Simulation summary

Within r2SCAN's bands fitted to HSE06's (with spin-orbit coupling), Bi6MoO12 [R-3] is found to have a SOC-included HSE06 gap of the input bands of 2.44 eV.
La2OSe2 [P2_1/c] was studied in r2SCAN's bands fitted to HSE06's (with spin-orbit coupling), where its SOC-included HSE06 gap of the input bands equals 2.88 eV.
Within r2SCAN's bands fitted to HSE06's (with spin-orbit coupling), Al2Cu2Te3Se [C2] is found to have a SOC-included HSE06 gap of the input bands of 1.89 eV.
Within r2SCAN's bands fitted to HSE06's (with spin-orbit coupling), Sr3P4 [Fdd2] is found to have a SOC-included HSE06 gap of the input bands of 1.52 eV.
Within r2SCAN's bands fitted to HSE06's (with spin-orbit coupling), Sr2GaGeP [P21/m] is found to have a SOC-included HSE06 gap of the input bands of 0.43 eV.
FeAsTe [P21/c] was studied in r2SCAN's bands fitted to HSE06's (with spin-orbit coupling), where its SOC-included HSE06 gap of the input bands equals 1.48 eV.
Within r2SCAN's bands fitted to HSE06's (with spin-orbit coupling), CdIn2GeN4 [I-42m] is found to have a SOC-included HSE06 gap of the input bands of 1.15 eV.
Within r2SCAN's bands fitted to HSE06's (with spin-orbit coupling), Zn2Si2SbP3 [C2] is found to have a SOC-included HSE06 gap of the input bands of 1.50 eV.